DFT results

1. CoAl/InGaAs$_{2}$ (001) contact: r2SCAN with HSE06 band edges (remark: this method failed a lab check: a barrier's change between two contacts on one III–V crystal; this method failed a lab check: a barrier's change between two nitrides or other such compounds on Si or Ge) Φ$_{Bn}$ -0.0736 eV, Φ$_{Bp}$ 0.593 eV
2. rock-salt ThSe (100) contact on PbFCl-type BaHCl (001): r2SCAN+rVV10 with HSE06 band edges (remark: this method failed a lab check: a barrier's change between two metals on one substrate) Φ$_{Bn}$ 0.498 eV, Φ$_{Bp}$ 3.94 eV
3. orthorhombic Cu$_{3}$Ge (001) contact on rock-salt MgO (100): r2SCAN+rVV10 with HSE06 band edges (remark: this method failed a lab check: a barrier's change between two metals on one substrate) Φ$_{Bn}$ 3.68 eV, Φ$_{Bp}$ 3.01 eV
4. cubic Ca (110) contact on perovskite YScO$_{3}$ (001), coincidence cell 2: r2SCAN+rVV10 with HSE06 band edges (remark: this method failed a lab check: a barrier's change between two metals on one substrate) Φ$_{Bn}$ 2.01 eV, Φ$_{Bp}$ 4.29 eV
5. cubic TaN (100) contact on rhombohedral SrZrN$_{2}$ (10$\bar{1}$4): r2SCAN+rVV10 with HSE06 band edges (remark: this method failed a lab check: a barrier's change between two metals on one substrate) Φ$_{Bn}$ -0.280 eV, Φ$_{Bp}$ 1.43 eV
6. trigonal TiSe$_{2}$ (0001) contact on cubic CdS (100), coincidence cell 2: r2SCAN+rVV10 with HSE06 band edges (remark: this method failed a lab check: a barrier's change between two metals on one substrate) Φ$_{Bn}$ 1.58 eV, Φ$_{Bp}$ 0.534 eV
7. P42/mnm MoO2(100) on Cmcm Sr2Ta2O7(010): r2SCAN+rVV10 with HSE06 band edges (remark: this method failed a lab check: a barrier's change between two metals on one substrate) Φ$_{Bn}$ 3.46 eV, Φ$_{Bp}$ 0.893 eV
8. monolayer MoSSe (S side down) on IrTe2: r2SCAN+rVV10 with HSE06 band edges (remark: this method failed a lab check: a barrier's change between two contacts, against spectra) Φ$_{Bn}$ 0.568 eV, Φ$_{Bp}$ 1.38 eV